DFT results

r2SCAN on HSE06 geometries gives C on Ge's site next to N on Ge's site in diamond-cubic Ge (space group Fd-3m) (at the measured lattice, charge 0, spin 1/2, about C3v symmetry, nucleus: Ge with 4 Ge at 2.44 to 2.45 Å, 6.4 Å from the atom with the most spin, mean of 3 alike) (remark: the isotropic part lacks core polarization) an isotropic ⁷³Ge hyperfine coupling a of -2.17 MHz and an axial ⁷³Ge hyperfine coupling b (A∥ = a + 2b) of -0.55 MHz.

r2SCAN on HSE06 geometries gives Ir substituting for Ge (IrGe) in rutile GeO2 (space group P42/mnm) (charge +1, spin 1, about D2h symmetry, nucleus: Ge with 6 O at 1.85 to 1.92 Å, 2.94 Å from the atom with the most spin, mean of 2 alike) (remark: the isotropic part lacks core polarization) an isotropic ⁷³Ge hyperfine coupling a of 4.14 MHz and an axial ⁷³Ge hyperfine coupling b (A∥ = a + 2b) of 0.06 MHz.